compound, symmetry, method, remark, heat of formation [eV per atom]
BClBrI, P21/m, PET-MAD-S 1.6+D3(BJ) (machine-learned potential), -, -0.77
C2N2Te3, Pnma, MS-PBEl, doubtful: it includes the strain energy of another functional's geometry, 0.53